Simulation summary

Within r2SCAN, nickel germanide (Ni19Ge12) in C2, No. 5 is found to have an incompressibility of 172 GPa.

Zr5MoRh4 intermetallic in P4/mmm, No. 123 was studied in r2SCAN, where its reflectance at 450 nm equals 46 %, its reflectance at 550 nm equals 49 %, its reflectance at 633 nm equals 56 % and its reflectance at 650 nm equals 57 %.

Within r2SCAN, ZrNbTc2 intermetallic in P4/mmm, No. 123 is found to have a mean imaginary part of the interband dielectric function from 800 to 2500 nm of 16.

Within r2SCAN, NbVRh6 intermetallic in P4/mmm, No. 123 is found to have a volume-normalised absorption cross-section of a small spherical particle in water over 400–700 nm of 6.3 μm²/μm³ and a volume-normalised absorption cross-section of a small spherical particle in water over 700–1350 nm of 2.1 μm²/μm³.

Within r2SCAN, Cs3AtCl2 in P-3m1, No. 164 is found to have a r²SCAN bandgap excluding SOC of 3.90 eV.

Within r2SCAN, Ti2NbMn3 intermetallic in P4/mmm, No. 123 is found to have a magnetic moment per atom of 0.32 Bohr magnetons per atom.

Within r2SCAN, Li4TlInBi2 intermetallic in P4/mmm, No. 123 is found to have a V/N of 22.5 Å3/atom.

Within r2SCAN+U, sodium indium chromium oxide (Na2InCrO4) in P2/m, No. 10 is found to have a mean Bader basin volume V_Bader of Na of 7.8 Å3, a mean Bader basin volume V_Bader of In of 11.5 Å3, a mean Bader basin volume V_Bader of Cr of 8.2 Å3 and a mean Bader basin volume V_Bader of O of 13.8 Å3.

Within r2SCAN, Ti2Pd3Cu2 in C2/m is found to have a mean net atomic charge of Ti from Bader analysis of 1.46 e, a mean net atomic charge of Pd from Bader analysis of -0.69 e and a mean net atomic charge of Cu from Bader analysis of -0.43 e.

Ti4AuGeN2 in P-6m2 was studied in r2SCAN, where its E_form equals -1.26 eV/atom.

Within r2SCAN, SrAg intermetallic in Pnma, No. 62 is found to have a strontium electric field gradient (Vzz) of 2.86 ×10²¹ V/m², an EFG asymmetry (Sr) of 0.97, a magnitude of e²qQ/h at the Sr site of 21.1 MHz, a highest zero-field quadrupole resonance frequency of the Sr nuclei of 3.23 MHz, a silver electric field gradient (Vzz) of 5.18 ×10²¹ V/m² and an EFG asymmetry (Ag) of 0.78.

RuRh6Zn in P4/mmm was studied in r2SCAN, where its interband contribution to ε2 at 3 eV equals 18 and its interband contribution to ε2 at 5 eV equals 5.0.